We ran DFT-PBE on InGa3P2Sb2 [Fmm2] (remark: doubtful: it includes the strain energy of another functional's geometry) and found that its formation energy per atom is -0.2 eV per atom. When a nanosheet of SnGeSSe3 [Cm] (1 ML) is calculated with PBE+D3(BJ), the formation energy per atom is -0.2 eV per atom. We ran WC on Na2TiO3 [C2/c] (remark: doubtful: it includes the strain energy of another functional's geometry) and found that its formation energy per atom is -2.6 eV per atom. In experiments on Na2TiO3 (phase not stated), the formation enthalpy is -1576.1 kJ/mol, or -2.7226 eV/atom (298 K). When GeSiO4 [P2_1] is calculated with DFT (LDA) (remark: doubtful: it includes the strain energy of another functional's geometry), the formation energy per atom is -2.4 eV per atom. We ran PET-OMat-S+D3(BJ) (machine-learned potential) on WSSe [P3m1] and found that its formation energy per atom is -0.7 eV per atom. We ran rSCAN on Si4Ge3C [P-43m] and found that its formation energy per atom is 0.2 eV per atom. When YSc2N3 [Cmcm] is calculated with PET-MAD-S 1.6 (machine-learned potential), the formation energy per atom is -2.0 eV per atom. We ran DFT-r2SCAN on TaSTe [I-4m2] (remark: doubtful: it includes the strain energy of another functional's geometry) and found that its formation energy per atom is -0.8 eV per atom. When PdPt3Ge2Si2 [Pm] is calculated with DFT-PBE (remark: doubtful: it includes the strain energy of another functional's geometry), the formation energy per atom is -0.5 eV per atom. We ran DFT (LDA) on Na8Tl2Cl7FBr2 [Pm] (remark: doubtful: it includes the strain energy of another functional's geometry) and found that its formation energy per atom is -1.8 eV per atom. When Ag3CrO4Br [P4/nmm] is calculated with DFT (LDA), the formation energy per atom is -1.1 eV per atom. When MgZn4S4Se [R3m] is calculated with PET-MAD-S 1.6+D3(BJ) (machine-learned potential), the formation energy per atom is -1.1 eV per atom.